Calculations on tin-119 Mössbauer spectra of Ni3Sn(PO4)4 [Pm] with r2SCAN meta-GGA yield a Sn isomer shift δ (vs. CaSnO3 or SnO2) of -0.06 mm/s, a Sn quadrupole splitting of -0.71 mm/s, a main component Vzz of the EFG tensor at Sn of 7.83 ×10²¹ V/m² and a quadrupole asymmetry parameter for tin of 0.75. Calculations on K4NpPu3O8 [R-3m] with r2SCAN meta-GGA yield a nearest-neighbour bond length d(Pu–O) of 2.38 angstrom, a nearest-neighbour bond length d(Np–O) of 2.40 angstrom and a nearest-neighbour bond length d(K–O) of 2.82 angstrom. With r2SCAN meta-GGA, we obtain for NiRuIr6 [P4/mmm] a total magnetic moment per atom of 0.00 μB/atom. Calculations on La3Co2In4 [P-6] with r2SCAN meta-GGA yield a d ln M/d ln V of 1.75 and a hydrostatic bulk modulus of 61.3 GPa.